Simulation summary

| Compound | Symmetry | Functional | Result |
|---|---|---|---|
| Sc₃Cu₃GeSi₂ | P6̄2m, #189 | DFT (r2SCAN) | electrons per atom (filled shells, Sc 3d) 2.0; band centre from the Fermi level (filled shells, Sc 3d) -2.30 eV; electrons per atom (filled shells, Cu 3d) 9.7; band centre from the Fermi level (filled shells, Cu 3d) -3.52 eV; electrons per atom (filled shells, Ge 4s) 1.5; band centre from the Fermi level (filled shells, Ge 4s) -9.21 eV |
| Y4SbAsSe2 | P2/m | r2SCAN+rVV10 | electrons per atom (filled shells, Y 4d) 2.1; electrons per atom (filled shells, Sb 5s) 1.5; band centre from the Fermi level (filled shells, Sb 5s) -10.03 eV; electrons per atom (filled shells, Sb 5p) 3.9; band centre from the Fermi level (filled shells, Sb 5p) -3.01 eV; electrons per atom (filled shells, As 4s) 1.5 |
| C₂₂H₂₆F₆N₆O₈PtS₂ | P1̄, #2 | r2SCAN+rVV10 | electrons per atom (filled shells, N 2p) 3.8; band centre from the valence band top (filled shells, N 2p) -6.02 eV; electrons per atom (filled shells, H 1s) 0.6; band centre from the valence band top (filled shells, H 1s) -6.10 eV; electrons per atom (filled shells, Pt 5d) 8.4; band centre from the valence band top (filled shells, Pt 5d) -2.18 eV |
| GaSiTe₃ | C2/m, #12 | r2SCAN+rVV10 | electrons per atom (filled shells, Te 5p) 4.2; band centre from the valence band top (filled shells, Te 5p) -2.69 eV |